Calculated properties

PBE0+SOC run on AgAu₃Ga₄O₈ (R3̄m) finished: cell volume per atom = 12.0 Å3/atom
GW (G0W0 from HSE06) run on CdSiPAs (I2₁2₁2₁) finished: computed E_gap = 1.92 eV
r²SCAN run on SrIrIn2Ga2 (Pmma), (001) surface, 21.8 Å film finished: surface energy γ = 0.85 J/m²
r2SCAN+SOC run on Ti₂InN MAX phase(101̄0) slab, 5.3 Å film finished: average DOS within approximately ±0.2 eV of the Fermi level = 0.809 states/eV per atom